Calculated properties

We ran DFT-r2SCAN on CoPtGe2Si2 (R-3m) (on the lattice of CoNiGe2Si2) and found that its phonon contribution to the basal-plane electrical resistivity at 300 K is 11.43 μΩ·cm, its e-ph resistivity at 300 K (I ∥ c) is 16.75 μΩ·cm, its EPC constant λ is 0.298 and its 300 K electron mean free path is 13.99 nm.